Simulation summary

Calculations on the aqueous cleavage of the Si-O bond of SiF-O at a corner of the cube Si8O12, whose other corners bear H (a cluster model of SiO2) by water (microsolvated by 3 additional waters, in pure water, associative channel) with ωB97M-V/C-PCM//B3LYP-D4 (remark: this method missed its lab check) yield a Gibbs energy barrier at 25 °C (largest rise from the reactants or any minimum reached first) of 70.4 kJ/mol and a log10 of the Eyring rate per bond in s⁻¹ (25 °C, in pure water) of 0.5.
Calculations on Al at the Hf position neighboring Ga at the Hf position in ordered Hf₀.₅Zr₀.₅O₂ [Pc] (polar orthorhombic phase, Hf and Zr in alternate (001) planes, charge -1, spin 1/2, about C1 symmetry, nucleus: O with 1 Ga at 1.90 Å, 1 Zr at 2.16 Å and 1 Hf at 2.22 Å, 2.91 Å from the atom with the most spin) with r2SCAN on HSE06 geometries (remark: this charge is never the stable one) yield a quadrupole coupling eQVzz/h of ¹⁷O of -3.86 MHz and a net spin on the atom (in its Voronoi cell) of 0.029 electrons.